First-principles data

Within r2SCAN with spin-orbit coupling, Na₅Bi₂H in Cm, monoclinic is found to have a r²SCAN bandgap E_g with SOC of 0.04 eV and a topological E_g (r2SCAN) of 0.00 eV.